DFT (PBEsol) run on brookite titanium dioxide(010) surface (Pbca, no. 61), d_slab = 4.6 Å finished: electron affinity = 4.68 eV; vs lab value: TiO2 (phase not stated): electron affinity 4.1 eV